Task: estimate the RPBE//rev-vdW-DF2 result for CCCC(a) → 2 C2(a) over the Co/Si-terminated CoSi(100) facet.
Answer: activation energy (Ea) relative to the adsorbed reactant state 1.32 eV

Task: estimate the rev-vdW-DF2 result for an ordered monolayer of the amine C4H11N (R-NH2 → RNH2*, R = butyl) on clean Cu(111) (remark: not checked against measurements; a small difference, which magnifies errors).
Answer: energy change per molecule added on taking the packing density from 3.64 to 4.55 per nm² (negative if energy is released) -0.7 eV

Q: What does ωB97X-D3(BJ) give for gaseous AlHCl2 (name: dichlorohydridoaluminium)?
A: The Al–H separation is 1.560 Å, the distance from central Al to ligand Cl is 2.080 Å, the θ_Cl-Al-Cl is 118 degrees and the Cl–Al–H angle is 121 degrees.

Q: What does r2SCAN+rVV10 give for a C atom (in C4H4S; bonded to H and 2 C, and to Co of the surface; C-C 1.41 to 1.45 Å, C-surface Co 2.06 Å) of reacted thiophene (rearranged) on clean Co(0001) (coverage = 1.19/nm2) (remark: other products may be lower)?
A: The length of the C–H bond is 1.09 Å and the height relative to the topmost heavy atom of the surface before adsorption is 2.1 Å.

Q: What does r2SCAN+rVV10 give for an unsupported 6-cation-layer (001) slab cleaved from ferroelectric o-ZrO2 (Pca21) (1 by 2 cell, polar axis c, positive face takes up 2 OH⁻ and negative face an equal number of H⁺ per 53 Å² cell) (remark: not checked against measurements)?
A: The interlayer relaxation between cation layers 1 and 2 relative to the bulk (numbered from the positive polar surface) is -4.4 %, the interlayer relaxation between cation layers 2 and 3 relative to the bulk (numbered from the positive polar surface) is -0.3 %, the interlayer relaxation between cation layers 3 and 4 relative to the bulk (numbered from the positive polar surface) is -0.6 %, the interlayer relaxation between cation layers 4 and 5 relative to the bulk (numbered from the positive polar surface) is 0.6 % and the interlayer relaxation between cation layers 5 and 6 relative to the bulk (numbered from the positive polar surface) is 1.1 %.

Task: estimate the scalar-relativistic r2SCAN result for the C–Lu pair (neutral atoms, isolated) (positive sign corresponds to δ+ on Lu, lowest electronic state obtained).
Answer: dipole moment at R = 0.2 Å -0.10 D, dipole moment at R = 0.25 Å -0.05 D, dipole moment at R = 0.3 Å 0.59 D, dipole moment at R = 0.35 Å 0.60 D, dipole moment at R = 0.4 Å 0.41 D and dipole moment at R = 0.45 Å 0.22 D

Q: What does r2SCAN on r2SCAN+rVV10 geometries give for the reaction Si-O + H2O → Si-OH + H-O of one molecule with one Si-O bond in borosilicate glass with four B to 15 Si (modelled as Si30B8O72) (mean over 3 typical bonds) (remark: the same calculation in r2SCAN+rVV10 missed its lab check on reaction energies; the glass is a bond-switching model)?
A: The overall reaction energy from the free gas molecule and guest-free glass to the product (negative if downhill) is 0.49 eV.

Task: estimate the r²SCAN result for a Ni substitutional on Ga (Ni_Ga) in GaAl7N8 [Cm, no. 8] (ordered phase of the alloy).
Answer: Ni local moment for q = +1 (PAW sphere) 1.32 μB, Ni local moment for q = 0 (PAW sphere) 1.78 μB, Ni local moment for q = -1 (PAW sphere) 1.56 μB and Ni local moment for q = -2 (PAW sphere) 0.95 μB

Q: What does ωB97X-D3(BJ) give for gaseous GaH(PH3)⁺ (doublet, cation of: hydrido(phosphine)gallium)?
A: The distance from central Ga to ligand H is 1.573 Å, the Ga–P separation is 2.496 Å and the H–Ga–P angle is 112 degrees.

Q: What does HSE06 (relaxed in HSE06) give for one added water molecule (whole or as two hydroxyls) in amorphous Ga-Zn oxide (Ga:Zn = 1:5) (void-adjacent site average) (remark: a learned potential made the glass; not checked against measurements, and a related check on crystals missed)?
A: The reaction energy for dissociation of the molecule into two hydroxyls is -0.72 eV.

Q: What does r2SCAN+rVV10 give for the reaction NH3(g) → NH2* + H* (dissociative adsorption) at neighbouring atoms of two dimers in one row (bare Si and bare Si) on Si(001)-(2×1):H surface, apart from the reacting sites (A = 2.36 nm² per surface cell) (remark: this method missed its lab check on barriers)?
A: The Ea from the adsorbed state is 0.39 eV, the transition state energy with respect to the isolated reactants is -0.94 eV and the ΔE‡_rev is 1.58 eV.

Task: estimate the rev-vdW-DF2//r2SCAN+rVV10 result for the removal of one surface atom as Pt(g) on O/Pt(111) with 7.5 O atoms nm⁻² adsorbed on the originally clean surface (surface area of 0.80 nm² per cell) (remark: not checked against measurements; a rebuilt layer, which a real surface needn't reach; an upper bound; r2SCAN+rVV10's magnetism here may be an artefact).
Answer: energy of removal at the most favourable site found, using surface ligands where any are needed 6.22 eV

Q: What does rev-vdW-DF2//r2SCAN+rVV10 give for the reaction Ru(PhEt)(Et-chd) → Ru(PhEt)* + Et-chd (Ru(PhEt)(Et-chd) = (1-ethyl-1,4-cyclohexadiene)(ethylbenzene)ruthenium) at a full inhibitor layer of butylphosphonic acid (bound by BuPO3H2 + OH* → PC4H10O3* + H2O; 3.4 per nm²), less one molecule per cell, on non-crystalline SiO2 with 4.1 surface OH groups per square nanometer (A = 1.45 nm² per cell) (remark: not checked against measurements; from a constrained structure, not a true saddle; one patch of a glass that a learned potential made; the constraint may raise the top; the slab has a lower form; the true top may be higher)?
A: The TS energy relative to separated reactants is 2.53 eV, the activation barrier relative to the adsorbed state is 3.43 eV and the ΔE‡ shift of the TS level by the inhibitor (inhibited − uninhibited, best site on each) is 2.13 eV.

Q: What does RPBE at r2SCAN's lattice give for the complex formed by a C substitutional on O and a Sr substitutional on Hf (C_O–Sr_Hf) in m-hafnium oxide (charge +4, at a 3-fold site of O, C1 symmetry, local vibrational mode: the highest of 4, mainly a stretch of O-C) (remark: its lab check passed, but had no case like this)?
A: The harm. freq. is 1456 cm⁻¹.

Q: What does HSE give for wurtzite GaN with Zn on 25% of the cation sites and Ti on 25% of the cation sites (stress-free, one quasi-random Ga24Zn12Ti12N48 cell) (remark: not checked against measurements)?
A: The electromechanical coupling coefficient k_t² is 2.6 %.

Q: What does rev-vdW-DF2 give for TiCl4 adsorbed on W(110)-(2×1)-O with 0.5 ML O in threefold hollows (associative (non-dissociative) adsorption at 0.88 nm⁻²) (remark: partly dissociated, with a bond stretched by over 18%; at best metastable, as a reacted form is lower in r2SCAN+rVV10)?
A: The shortest Ti-O bond length between adsorbate and surface is 2.07 Å.